First-principles data

| Compound | Symmetry | Method | Result |
|---|---|---|---|
| C₁₂H₁₅NO₄ | P1̄, triclinic | r2SCAN+rVV10 | EFG tensor eigenvalue Vzz for N -1.87 ×10²¹ V/m²; electric field gradient asymmetry η at the nitrogen nucleus 0.96; abs(CQ) for N 0.925 MHz; highest NQR transition frequency for N 0.915 MHz |
| Cs6VP4 | P63mc | r2SCAN+rVV10 | EFG tensor eigenvalue Vzz for V 0.10 ×10²¹ V/m²; electric field gradient asymmetry η at the vanadium nucleus 0.00; abs(CQ) for V 0.129 MHz; highest NQR transition frequency for V 0.028 MHz |
| orthorhombic LaYO₃ | - | r²SCAN | EFG tensor eigenvalue Vzz for La -16.2 ×10²¹ V/m²; electric field gradient asymmetry η at the lanthanum nucleus 0.57; abs(CQ) for La 80.7 MHz; highest NQR transition frequency for La 16.7 MHz; EFG tensor eigenvalue Vzz for Y 3.91 ×10²¹ V/m²; electric field gradient asymmetry η at the yttrium nucleus 0.62 |
| silver bromide (Ag₂Br₁₃) | P1̄, triclinic | r2SCAN+rVV10 | EFG tensor eigenvalue Vzz for Ag -4.61 ×10²¹ V/m²; electric field gradient asymmetry η at the silver nucleus 0.94 |
| Ca3PbS4 | Pmmm | r²SCAN | EFG tensor eigenvalue Vzz for Pb -10.0 ×10²¹ V/m²; electric field gradient asymmetry η at the lead nucleus 0.05 |
| barium zinc indium germanide (Ba₂Zn₄In₃Ge) | P4̄m2, tetragonal | r²SCAN | EFG tensor eigenvalue Vzz for Ba 3.03 ×10²¹ V/m²; electric field gradient asymmetry η at the barium nucleus 0.89; abs(CQ) for Ba 17.3 MHz; highest NQR transition frequency for Ba 9.73 MHz; EFG tensor eigenvalue Vzz for Ge -9.60 ×10²¹ V/m²; electric field gradient asymmetry η at the germanium nucleus 0.00 |
| Hf4W2Al3C3 | C2/c | r²SCAN | EFG tensor eigenvalue Vzz for W -3.54 ×10²¹ V/m²; electric field gradient asymmetry η at the tungsten nucleus 0.55 |
| NiP3O9 | P-1 | r2SCAN+U | EFG tensor eigenvalue Vzz for Ni 2.13 ×10²¹ V/m²; electric field gradient asymmetry η at the nickel nucleus 0.93; abs(CQ) for Ni 8.34 MHz; highest NQR transition frequency for Ni 4.73 MHz |
| Ag₃GeO₄ | P4̄3n, cubic | r²SCAN | EFG tensor eigenvalue Vzz for Ag 10.5 ×10²¹ V/m²; electric field gradient asymmetry η at the silver nucleus 0.00; EFG tensor eigenvalue Vzz for Ge 0.00 ×10²¹ V/m²; EFG tensor eigenvalue Vzz for O 5.35 ×10²¹ V/m²; electric field gradient asymmetry η at the oxygen nucleus 0.00; abs(CQ) for O 3.31 MHz |
| LaHfZn2 | P4/mmm | r²SCAN | EFG tensor eigenvalue Vzz for La -17.2 ×10²¹ V/m²; electric field gradient asymmetry η at the lanthanum nucleus 0.00; abs(CQ) for La 85.7 MHz; highest NQR transition frequency for La 18.4 MHz; EFG tensor eigenvalue Vzz for Hf 19.0 ×10²¹ V/m²; electric field gradient asymmetry η at the hafnium nucleus 0.00 |
| NiAsP | P2₁/c, monoclinic | r²SCAN | EFG tensor eigenvalue Vzz for Ni 0.97 ×10²¹ V/m²; electric field gradient asymmetry η at the nickel nucleus 0.21; abs(CQ) for Ni 3.81 MHz; highest NQR transition frequency for Ni 1.92 MHz; EFG tensor eigenvalue Vzz for As 6.07 ×10²¹ V/m²; electric field gradient asymmetry η at the arsenic nucleus 0.34 |
| intermetallic MgRu₂Al₁₀ | Cmcm, orthorhombic | r²SCAN | EFG tensor eigenvalue Vzz for Mg -0.52 ×10²¹ V/m²; electric field gradient asymmetry η at the magnesium nucleus 0.47; abs(CQ) for Mg 2.49 MHz; highest NQR transition frequency for Mg 0.719 MHz; EFG tensor eigenvalue Vzz for Ru 2.09 ×10²¹ V/m²; electric field gradient asymmetry η at the ruthenium nucleus 0.65 |
| intermetallic Cu₆AgSn | P6̄m2, hexagonal | r²SCAN | EFG tensor eigenvalue Vzz for Ag -0.63 ×10²¹ V/m²; electric field gradient asymmetry η at the silver nucleus 0.16 |
| LaYRh2 | Amm2 | r²SCAN | EFG tensor eigenvalue Vzz for La 3.02 ×10²¹ V/m²; electric field gradient asymmetry η at the lanthanum nucleus 0.40; abs(CQ) for La 15.1 MHz; highest NQR transition frequency for La 3.18 MHz; EFG tensor eigenvalue Vzz for Y -3.23 ×10²¹ V/m²; electric field gradient asymmetry η at the yttrium nucleus 0.12 |
| strontium copper silver silicide (SrCuAgSi₂) | I4̄m2, tetragonal | r²SCAN | EFG tensor eigenvalue Vzz for Sr 1.60 ×10²¹ V/m²; electric field gradient asymmetry η at the strontium nucleus 0.00; abs(CQ) for Sr 11.8 MHz; highest NQR transition frequency for Sr 1.97 MHz; EFG tensor eigenvalue Vzz for Cu -0.37 ×10²¹ V/m²; electric field gradient asymmetry η at the copper nucleus 0.00 |
| lithium iron tin oxide (Li₂FeSnO₄) | C2/c, monoclinic | r2SCAN+U | EFG tensor eigenvalue Vzz for Fe 14.3 ×10²¹ V/m²; electric field gradient asymmetry η at the iron nucleus 0.19; EFG tensor eigenvalue Vzz for Sn -9.51 ×10²¹ V/m²; electric field gradient asymmetry η at the tin nucleus 0.56 |